| formula | space group | case | method | remark | result |
|---|---|---|---|---|---|
| Zn2HfSnO6 | R3 | neutral V_O defect (3-fold site), 40-atom cell, from the pure elements | DFT (PBE) | doubtful: it includes the strain energy of another functional's geometry | formation energy 3.89 eV |
| BaPbSSe | R3m | (11-20) surface, 4.5 Å film | DFT (PBE) | - | average nearest-neighbor distance ⟨dNN⟩ 2.791 angstrom; slab thickness d between the centres of the outermost atoms 2.126 angstrom; minimum interatomic distance 2.676 angstrom |